DFT results

RPBE on rescaled r2SCAN geometries predicts that the W-C pair (W on Mo's site and interstitial C) in Mo [Im-3m] (108-site supercell) (remark: not checked against measurements) has a binding energy E_b in the most energetically favorable arrangement identified (positive values indicate attraction) of 0.013 eV. r²SCAN gives the Zn-F complex formed by replacing two Cu atoms with one Zn and one F in cubic copper [Fm-3m] (2.35 Å pair in a 108-site cell, parent sites 2.53 Å apart, 3 host atoms common to both first shells) (remark: this method missed its lab check on indium's pairs in Cu and Ag) an E_bind (> 0 attractive, < 0 repulsive) of 0.093 eV. PBEsol on rescaled r2SCAN geometries predicts that a pair of fluorine atoms substituting for ruthenium in off-center positions in hexagonal ruthenium metal [P63/mmc] (96-site cell, d = 2.60 Å (sites 4.27 Å apart), 3 host neighbours in common, CN(F–Ru) = 3 for each F) (remark: the same calculation in r2SCAN missed its lab check on indium's pairs in Cu and Ag; may include binding to the vacancy beside F) has an E_bind (> 0 attractive, < 0 repulsive) of 0.112 eV. PBEsol on rescaled r2SCAN geometries predicts that the substitutional-interstitial Mn-O pair (Mn on the Rh site) in cubic metallic rhodium [Fm-3m] (3.18 Å pair in a 108-site cell, 2 host atoms common to both first shells, O–Rh coordination number 4) (remark: not checked against measurements) has an E_bind (> 0 attractive, < 0 repulsive) of -0.018 eV. r²SCAN predicts that the Ga_Si–O_Ni pair with O off-center in orthorhombic nickel monosilicide [Pnma] (MnP prototype, 96-site cell, pair distance d = 2.95 Å vs 2.26 Å between their ideal sites, no host neighbors in common, O 3-fold coordinated by Si) (remark: not checked against measurements; may include binding to the vacancy beside O) has an E_bind (> 0 attractive, < 0 repulsive) of 0.185 eV. r²SCAN predicts that a pair of carbon and hydrogen interstitials in cubic cobalt [Fm-3m] (pair at 4.31 Å in a cell of 108 lattice sites, no bridging host atoms, 6 Co in the first shell of C, 6 in that of H) (remark: not checked against measurements; r2SCAN overstates cobalt's moment) has an E_bind (> 0 attractive, < 0 repulsive) of 0.005 eV.